First-principles data

[r2SCAN meta-GGA] Ba2LaTc2O6N (I4/mmm): largest atomic magnetic moment = 1.26 μ_B, μ_0M = 0.00 T, E(lowest non-FM order) − E(FM) = -237 meV per magnetic atom
[r2SCAN meta-GGA] Ba2SrNb2As4 (C2/m) (remark: the magnetic order is undecided): largest atomic magnetic moment = 0.23 μ_B, μ_0M = 0.00 T, absolute spin polarisation at the Fermi level = 0.00 %, E(lowest non-FM order) − E(FM) = -2.6 meV per magnetic atom
[r2SCAN meta-GGA] Pt3AgO (P-3) (remark: the magnetic order is undecided): largest atomic magnetic moment = 0.28 μ_B, μ_0M = 0.06 T, absolute spin polarisation at the Fermi level = 8 %, E(lowest non-FM order) − E(FM) = -1 meV per magnetic atom
[r2SCAN+rVV10] Rh3V2O10 (P42/mnm) (remark: the magnetic order is undecided): largest atomic magnetic moment = 0.27 μ_B, μ_0M = 0.08 T, absolute spin polarisation at the Fermi level = 36 %, E(lowest non-FM order) − E(FM) = -3 meV per magnetic atom
[r2SCAN meta-GGA] LuFe4Si2 (Pnnm): largest atomic magnetic moment = 2.58 μ_B, μ_0M = 0.00 T, absolute spin polarisation at the Fermi level = 0.00 %, E(lowest non-FM order) − E(FM) = -4.9 meV per magnetic atom
[r2SCAN meta-GGA] Ba2V2Se5 (P-1) (remark: the magnetic order is undecided): largest atomic magnetic moment = 1.95 μ_B, μ_0M = 0.14 T, absolute spin polarisation at the Fermi level = 100 %, E(lowest non-FM order) − E(FM) = -7 meV per magnetic atom
[r2SCAN meta-GGA] NdCu2O4 (C2/c) (remark: 4f moments left out): largest atomic magnetic moment = 0.56 μ_B, μ_0M = 0.00 T, E(lowest non-FM order) − E(FM) = -2 meV per magnetic atom
[r2SCAN+U] Ni2Hf2Ti3O12 (Pc): largest atomic magnetic moment = 1.69 μ_B, μ_0M = 0.11 T, E(lowest non-FM order) − E(FM) = -3 meV per magnetic atom
[r2SCAN+rVV10] HfTiSe3 (P-1): largest atomic magnetic moment = 0.97 μ_B, μ_0M = 0.00 T, absolute spin polarisation at the Fermi level = 0.00 %, E(lowest non-FM order) − E(FM) = -36 meV per magnetic atom
[r2SCAN+U] CuGeO3 (Cc) (remark: the magnetic order is undecided): largest atomic magnetic moment = 0.72 μ_B, μ_0M = 0.25 T, E(lowest non-FM order) − E(FM) = 0.0 meV per magnetic atom
[r2SCAN+rVV10] Ti2S3 (C2/m) (remark: the magnetic order is undecided): largest atomic magnetic moment = 0.10 μ_B, μ_0M = 0.01 T, absolute spin polarisation at the Fermi level = 6 %, E(lowest non-FM order) − E(FM) = 0.8 meV per magnetic atom
[r2SCAN meta-GGA] LaRuSiO5 (P212121) (remark: the magnetic order is undecided): largest atomic magnetic moment = 0.60 μ_B, μ_0M = 0.12 T, E(lowest non-FM order) − E(FM) = -6 meV per magnetic atom
[r2SCAN+U] Fe2Ti6O15 (Pmm2): largest atomic magnetic moment = 3.99 μ_B, μ_0M = 0.00 T, E(lowest non-FM order) − E(FM) = -164.3 meV per magnetic atom
[r2SCAN+U] Lu4FeSbO10 (Pm): largest atomic magnetic moment = 3.84 μ_B, E(lowest non-FM order) − E(FM) = -125 meV per magnetic atom
[r2SCAN+rVV10] Nb2VS4 (Pmma): largest atomic magnetic moment = 2.09 μ_B, μ_0M = 0.00 T, E(lowest non-FM order) − E(FM) = -181 meV per magnetic atom
[r2SCAN+U+rVV10] CoSbF6 (P4/mmm): largest atomic magnetic moment = 2.89 μ_B, μ_0M = 0.00 T, absolute spin polarisation at the Fermi level = 0.00 %, E(lowest non-FM order) − E(FM) = -32 meV per magnetic atom
[HSE06 hybrid DFT] Fe2AlVO6 (R3): largest atomic magnetic moment = 3.97 μ_B, μ_0M = 0.96 T, E(lowest non-FM order) − E(FM) = -106 meV per magnetic atom
[r2SCAN+U] BaNi2Cl6 (Fd-3m): largest atomic magnetic moment = 1.65 μ_B, μ_0M = 0.00 T, E(lowest non-FM order) − E(FM) = -24 meV per magnetic atom
[r2SCAN+U] AgCuRhTiO4 (Cm): largest atomic magnetic moment = 0.33 μ_B, μ_0M = 0.01 T, absolute spin polarisation at the Fermi level = 2 %, E(lowest non-FM order) − E(FM) = 7 meV per magnetic atom
[r2SCAN+rVV10] RuV2O7 (C2/c): largest atomic magnetic moment = 0.91 μ_B, μ_0M = 0.00 T, E(lowest non-FM order) − E(FM) = -145 meV per magnetic atom
[r2SCAN+rVV10] GeC (P-3) (remark: the magnetic order is undecided): largest atomic magnetic moment = 0.22 μ_B, μ_0M = 0.02 T, absolute spin polarisation at the Fermi level = 1 %
[r2SCAN meta-GGA] Mn4IrCu3 (P4mm): largest atomic magnetic moment = 3.90 μ_B, μ_0M = 0.00 T, absolute spin polarisation at the Fermi level = 0.00 %, E(lowest non-FM order) − E(FM) = -176 meV per magnetic atom
[GGA-PBEsol] NaSc3Ti5V6N15 (C2) (remark: the magnetic order is undecided): largest atomic magnetic moment = 0.34 μ_B, μ_0M = 0.00 T, absolute spin polarisation at the Fermi level = 0.00 %, E(lowest non-FM order) − E(FM) = -1 meV per magnetic atom
[r2SCAN meta-GGA] CoNi5Ga3GeAs2 (Pmn21) (remark: the magnetic order is undecided): largest atomic magnetic moment = 0.45 μ_B, μ_0M = 0.03 T, absolute spin polarisation at the Fermi level = 3 %, E(lowest non-FM order) − E(FM) = 2.7 meV per magnetic atom
[r2SCAN+U] NiAl3O6 (R3) (remark: the magnetic order is undecided): largest atomic magnetic moment = 1.68 μ_B, μ_0M = 0.00 T, E(lowest non-FM order) − E(FM) = -1 meV per magnetic atom
[r2SCAN meta-GGA] Mn2PdAu (I4/mmm): largest atomic magnetic moment = 4.15 μ_B, μ_0M = 0.00 T, absolute spin polarisation at the Fermi level = 0.00 %, E(lowest non-FM order) − E(FM) = -106 meV per magnetic atom
[r2SCAN meta-GGA] SrMoC (Cmm2) (remark: the magnetic order is undecided): largest atomic magnetic moment = 0.05 μ_B, μ_0M = 0.00 T, absolute spin polarisation at the Fermi level = 6 %
[r2SCAN meta-GGA] NaFeCr4S8 (Cm): largest atomic magnetic moment = 3.45 μ_B, μ_0M = 0.31 T, E(lowest non-FM order) − E(FM) = -95 meV per magnetic atom
[r2SCAN+rVV10] AuRuF7 (P21/c): largest atomic magnetic moment = 1.52 μ_B, μ_0M = 0.00 T, E(lowest non-FM order) − E(FM) = -29 meV per magnetic atom
[r2SCAN+rVV10] Nb2Se5 (C2/m) (remark: the magnetic order is undecided): largest atomic magnetic moment = 0.33 μ_B, μ_0M = 0.00 T, absolute spin polarisation at the Fermi level = 0.00 %, E(lowest non-FM order) − E(FM) = -3 meV per magnetic atom
[r2SCAN+U+rVV10] Nb2VO7 (P1): largest atomic magnetic moment = 0.73 μ_B
[r2SCAN meta-GGA] FeGa2Ge (Cmc21) (remark: the magnetic order is undecided): largest atomic magnetic moment = 1.45 μ_B, μ_0M = 0.00 T, absolute spin polarisation at the Fermi level = 0.00 %